## SnPtS₂Se₂ in C2/m, monoclinic, free-standing 2D crystal, 2 layers
HSE06+D3 results
freestanding-film absorptance A(589 nm): 0.524 %
freestanding-film absorptance A(193 nm): 21.60 %

## Ga3NP2 in I-4m2, (100) surface, 7.3 Å film
SCAN+rVV10 results
freestanding-film absorptance A(589 nm): 1.174 %
freestanding-film absorptance A(193 nm): 19.54 %

## ScAgSn in P6̄m2, hexagonal, (112̄0)-oriented surface, 4.7 Å film
GGA-PBEsol results
freestanding-film absorptance A(589 nm): 11.96 %
freestanding-film absorptance A(193 nm): 4.316 %

## SiN2 in Pa-3, (001) surface, 11.1 Å film
rSCAN results
freestanding-film absorptance A(589 nm): 0.000 %
freestanding-film absorptance A(193 nm): 9.182 %

## NbO₂I in Pnma, orthorhombic, free-standing 2D crystal, 1 layer
TASK results
freestanding-film absorptance A(589 nm): 1.378 %
freestanding-film absorptance A(193 nm): 13.96 %